| formula | case | theory | remark | zero-point correction to the solution energy at the most stable site (from Ar gas) [eV] |
|---|---|---|---|---|
| one additional Ar atom incorporated in an amorphous WSi2 matrix | mean over cells | DFT (r2SCAN) | not checked against measurements; a site's energy may be too low, if the glass itself settled; a cell of the glass isn't fully settled; a most stable site has a host atom moved to another place, and a lower one may have been missed; a learned potential made the glass | 0.04 |